Calculated properties

orthorhombic gallium niobium oxide (GaNbO4) [Pmc21], +1.5% shear deformation between [100] and [010]; GGA-PBE; calculated smallest direct gap 2.067 eV